First-principles data

strontium calcium iridium oxide (SrCaIr2O6) [#12] was studied in r²SCAN, where its a-axis length equals 9.954 Å, its b-axis lattice constant equals 3.205 Å, its cell parameter along the c axis equals 14.80 Å, its crystallographic density Dx equals 8.553 g/cm3, its nearest-neighbor distance averaged over all atoms equals 2.089 Å and its angle between the a and c axes of the conventional cell equals 90.16 °.